Calculated properties

(101) face of α-cristobalite (SiO2) bearing 4.9 single silanols (≡Si–OH) per square nanometre, reaction O-Si(OH)(OEt)2* + H2O → O-Si(OH)2(OEt)* + EtOH (co-reactant's ligand exchange; following O-H* + Si(OEt)4 → O-Si(OEt)3* + EtOH and then O-Si(OEt)3* + H2O → O-Si(OH)(OEt)2* + EtOH; the grafted Si is bonded to one O of the surface), 1.63 nm² cell; rev-vdW-DF2//r2SCAN+rVV10 (remark: r2SCAN+rVV10 missed its lab check on barriers; a higher saddle may lie on the way); ΔE‡ relative to the adsorbed reactants: 1.20 eV; E(TS) − E(separated reactants): 0.46 eV; activation barrier for the reverse reaction, starting from the adsorbed products: 1.11 eV